Compound & Space group & Case & Theory & Remark & Result \\
\hline
KAg2SbSe4 & I-42m & +1% biaxial strain in the (100) plane & r2SCAN & - & c 9.103 angstrom; density 4.926 g/cm^3; average nearest-neighbor distance ⟨d_NN⟩ 2.626 angstrom; shortest K nearest-neighbour distance 3.360 angstrom; longest K bond length in the first coordination shell 3.360 angstrom; lattice strain perpendicular to the (100) planes -0.994 % \\
YPd2Ge2 & I4/mmm, no. 139 & +0.5% [100] uniaxial strain & r2SCAN & - & c 10.09 angstrom; density 8.137 g/cm^3; average nearest-neighbor distance ⟨d_NN⟩ 2.617 angstrom; shortest Y nearest-neighbour distance 3.242 angstrom; longest Y bond length in the first coordination shell 3.307 angstrom; mean strain normal to the load axis -0.145 % \\
ordered GaTe0.5Se0.5 & P-6m2, no. 187 & +2.4% [11-20] uniaxial strain & HSE06+D3 & doubtful: two programs disagree under rVV10 & c 16.54 angstrom \\
MgFeNi2C & P4/mmm, no. 123 & -1% [100] uniaxial strain & PBEsol & - & c 3.710 angstrom; density 6.607 g/cm^3; average nearest-neighbor distance ⟨d_NN⟩ 2.023 angstrom; shortest Mg nearest-neighbour distance 2.635 angstrom; longest Mg bond length in the first coordination shell 2.665 angstrom; mean strain normal to the load axis 0.202 % \\